| compound | symmetry | functional | result |
|---|---|---|---|
| monoclinic Hf4PdPtNi2Si4 | Pm | HSE06 | Pt–neighbour distance averaged over the 8 closest atoms 2.599 angstrom; Pd–neighbour distance averaged over the 8 closest atoms 2.591 angstrom |
| orthorhombic Ag3Cu2Pt2 | Fmmm | r2SCAN | Pt–neighbour distance averaged over the 8 closest atoms 2.720 angstrom |